DFT results

* TlPd5Se (space group P4/mmm), (112) slab: r²SCAN work function 4.6 eV
* K2Cs (space group Fd-3m), (311) slab: RPBE work function 2.1 eV
* Cu2MgBa2 (space group Immm), (001) slab: r²SCAN work function 2.1 eV
* Al3Ag8 (space group C2/m), (113) slab: r²SCAN work function 4.6 eV
* ScPt2In (space group Fm-3m), (111) surface: r²SCAN work function 4.5 eV
* C15b Ni4MgGd, (100) slab: r²SCAN work function 4.0 eV
* BaAg5 (space group P6/mmm), (11-20) surface: r²SCAN work function 3.6 eV
* Ga2Pd2Sr (space group P4/nmm), (100) slab: r²SCAN work function 3.7 eV
* Ti3P-type Ta3Ge, (110) slab: r²SCAN work function 3.7 eV
* InHf3N (space group Cmcm), (130) slab: r²SCAN work function 3.9 eV
* Fe2Mn3Si3 (space group P63/mcm), (11-22) slab: r²SCAN work function 4.3 eV
* Zr3S (space group P42/n), (121) slab: r2SCAN+rVV10 work function 3.7 eV